Computed values

Calculations on the amorphous phase of Ru65Zr35 (structure obtained by quenching the liquid) with r2SCAN on PBEsol geometries (remark: a learned potential made the glass) yield a rough share of the projected density of states at the Fermi level (on Ru) of 83 % and a rough share of the projected density of states at the Fermi level (on Zr) of 17 %.
With r2SCAN on PBEsol geometries, we obtain for Ru randomly substituted for Ta in Ta2N (P-3m1, trigonal) (concentration 5% on the tantalum sublattice, 3.0 per 100 sites overall) a rough share of the projected density of states at the Fermi level (on Ta) of 86 %, a rough share of the projected density of states at the Fermi level (on N) of 6 % and a rough share of the projected density of states at the Fermi level (on Ru) of 8 %.
Calculations on Nb randomly substituted for Ni in NiSi (Pnma, orthorhombic) (concentration 6% on the nickel sublattice, 3.1 per 100 sites overall) with r2SCAN on PBEsol geometries yield a rough share of the projected density of states at the Fermi level (on Ni) of 72 %, a rough share of the projected density of states at the Fermi level (on Si) of 17 % and a rough share of the projected density of states at the Fermi level (on Nb) of 12 %.
Calculations on the amorphous phase of Ru60Mo15N25 (structure obtained by quenching the liquid) with r2SCAN on PBEsol geometries (remark: a learned potential made the glass) yield a rough share of the projected density of states at the Fermi level (on Ru) of 82 %, a rough share of the projected density of states at the Fermi level (on Mo) of 14 % and a rough share of the projected density of states at the Fermi level (on N) of 4 %.
With r2SCAN on PBEsol geometries, we obtain for C atoms dispersed at random in the lattice interstices of CoSi2 (Fm-3m, cubic) (concentration of 2.9 per 100 lattice sites, starting from the MLIP-selected site) (remark: the interstitials may not be on their most stable site; not fully relaxed) a rough share of the projected density of states at the Fermi level (on Co) of 77 %, a rough share of the projected density of states at the Fermi level (on Si) of 21 % and a rough share of the projected density of states at the Fermi level (on C) of 1 %.
Calculations on F randomly substituted for Al in Al (Fm-3m, cubic) (concentration of 12.0 per 100 host sites) with r2SCAN on PBEsol geometries (remark: the lattice partly rebuilt itself on relaxing) yield a rough share of the projected density of states at the Fermi level (on Al) of 94 % and a rough share of the projected density of states at the Fermi level (on F) of 6 %.
Calculations on randomly placed Sb atoms on Al sites in NiAl (Pm-3m) (2.8 per 100 lattice sites, or 6% of the Al sites) with r2SCAN on PBEsol geometries yield a rough share of the projected density of states at the Fermi level (on Ni) of 90 %, a rough share of the projected density of states at the Fermi level (on Al) of 8 % and a rough share of the projected density of states at the Fermi level (on Sb) of 1 %.
With PBEsol, we obtain for Mo randomly substituted for Si in MoSi2 (I4/mmm, tetragonal) (12.2 per 100 lattice sites, i.e. 18% of the Si sublattice, ferromagnetic initialization) (remark: run without spin, though such a defect may be magnetic; a cell changed shape, which a film might not allow; relaxed without spin) a rough share of the projected density of states at the Fermi level (on Mo) of 91 % and a rough share of the projected density of states at the Fermi level (on Si) of 9 %.
Calculations on Re randomly substituted for Cu in CuAl2 (I4/mcm, tetragonal) (concentration 9% on the copper sublattice, 2.9 per 100 sites overall) with r2SCAN on PBEsol geometries yield a rough share of the projected density of states at the Fermi level (on Cu) of 44 %, a rough share of the projected density of states at the Fermi level (on Al) of 40 % and a rough share of the projected density of states at the Fermi level (on Re) of 16 %.
With r2SCAN on PBEsol geometries, we obtain for amorphous W72N18O10 (melt-quenched) (remark: a learned potential made the glass) a rough share of the projected density of states at the Fermi level (on W) of 95 %, a rough share of the projected density of states at the Fermi level (on N) of 3 % and a rough share of the projected density of states at the Fermi level (on O) of 2 %.